Computed values

## SiGe5Sb8 (Pm)
r2SCAN meta-GGA results
mean distance from the Sb site to its 3 nearest neighbours: 2.701 Å